DFT results

## Mg3CdSb8 (C222), temperature: 600, bands: hse06, carriers: holes, doping: 19
AMSET without the carriers' screening of phonons (r2SCAN's bands fitted to HSE06's, with spin-orbit coupling) results
hole mobility at 600 K (AMSET): 44 cm²/Vs
second-best-axis μ_p at 600 K computed with AMSET: 40 cm²/Vs
relative contribution of polar optical phonons to hole scattering in the pure crystal at 600 K: 90 %
polar optical phonon scattering rate of holes in the pure crystal at 600 K: 64.4 per ps
μ_h (p = 10¹⁹ cm⁻³, 600 K, AMSET): 36 cm²/Vs
σ (p = 10¹⁹ cm⁻³, 600 K, AMSET): 57 S/cm